With ωB97X-D3(BJ), we obtain for gaseous RuH(OH)Cl2(CO)2 a dipole moment μ of 3.80 D.
Calculations on gaseous Ga(C7H14NOS)3 (C7H14NOS has SMILES CC(C)N(C(=O)[S-])C(C)C) (from the crystal with space group P-1, 2 formula units per primitive cell, hypothetical packing copied from the In analogue) with rev-vdW-DF2 yield a dipole moment μ of 2.07 D, a lowest harmonic vibrational frequency of 12 cm^-1, an average Ga-O bond distance of 2.043 Å and an average Ga-S bond distance of 2.425 Å.
With ωB97X-D3(BJ), we obtain for gaseous Ir((CH3)3CNH)(CO)2 a dipole moment μ of 2.92 D.
With rev-vdW-DF2, we obtain for gaseous Ti(C15H39N4Si3)(Me) (C15H39N4Si3 has SMILES C[Si](C)(C)[N-]CCN(CC[N-][Si](C)(C)C)CC[N-][Si](C)(C)C) (from the crystal with space group Pbca, 8 formula units per primitive cell, hypothetical packing copied from the Zr analogue) a dipole moment μ of 3.07 D, an average Ti-N bond distance of 2.106 Å and an average Ti-C bond distance of 2.138 Å.
Calculations on gaseous SbCl2(OiPr) (name: dichloro(isopropoxo)antimony) with ωB97M-V without VV10//ωB97X-D3(BJ) yield a μ of 1.56 D.
Calculations on gaseous Rh(C2H5)(hfac)I(CO) (hfac: hexafluoroacetylacetonate) with ωB97X-D3(BJ) yield a dipole moment μ of 2.70 D.
Calculations on gaseous triplet IrH(SiHCl2)Cl3 with ωB97X-D3(BJ) (remark: a species has a lower, rearranged form; a species is a high-lying triplet, not what would really form) yield a dipole moment μ of 2.30 D.
With ωB97X-D3(BJ), we obtain for gaseous RhH(MeCp)(PH2) a dipole moment μ of 2.63 D.
Calculations on gaseous Sn(CH3CH2O)Cl3 with ωB97X-D3(BJ) yield a dipole moment μ of 2.18 D.
Calculations on gaseous triplet Ru(C2H5)Cl4I with ωB97X-V (remark: spin-contaminated; a species has a lower, rearranged form; a species is a high-lying triplet, not what would really form) yield a dipole moment μ of 2.62 D.
With ωB97M-V without VV10//ωB97X-D3(BJ), we obtain for gaseous Ge(hmds)(OH) (name: (bis(trimethylsilyl)amido)(hydroxo)germanium) a μ of 1.09 D.
With rev-vdW-DF2, we obtain for gaseous Cu(hfac)2(C5H6N2) (C5H6N2 has SMILES Cc1ccncn1) (from the crystal with space group I41/a, 8 formula units per primitive cell) a dipole moment μ of 7.66 D, an average Cu-O bond distance of 2.017 Å and an average Cu-N bond distance of 1.998 Å.
Calculations on gaseous C7H16BN (SMILES [BH3-][N+]12CCC(CC1)CC2) (from the P213 structure with 4 formula units per primitive unit cell) with rev-vdW-DF2 yield a dipole moment μ of 5.80 D, a lowest harmonic vibrational frequency of 107 cm^-1 and an average B-N bond distance of 1.625 Å.
Calculations on gaseous HfH4 with ωB97X-D3(BJ) yield a dipole moment μ of 0.01 D.
Calculations on gaseous triplet Ru(SiH2Cl)Cl3(CO)2 with ωB97X-V (remark: a species has a lower, rearranged form; a species is a high-lying triplet, not what would really form) yield a dipole moment μ of 2.93 D.
Calculations on gaseous Cu(vtms)(OOH) (vtms: vinyltrimethylsilane, SiC5H12) with ωB97X-D3(BJ) yield a dipole moment μ of 4.18 D.
With ωB97X-D3(BJ), we obtain for gaseous NiF2 a dipole moment μ of 0.00 D.
With ωB97X-D3(BJ), we obtain for gaseous RhHBrCl(CO) a dipole moment μ of 1.06 D.
With ωB97X-D3(BJ), we obtain for gaseous Nb(CH3N(CH3)NH)I4 a dipole moment μ of 7.42 D.
With ωB97X-D3(BJ), we obtain for gaseous Ga(C2H5)2(OH) a dipole moment μ of 1.93 D.
With ωB97X-D3(BJ), we obtain for gaseous Al(dmap)Cl2 (dmap: 1-dimethylamino-2-propoxide) a dipole moment μ of 6.96 D.
With ωB97M-V without VV10//ωB97X-D3(BJ), we obtain for gaseous Sn(OH)(iPr-amd) (name: (N,N'-diisopropylacetamidinato)(hydroxo)tin) a μ of 4.67 D.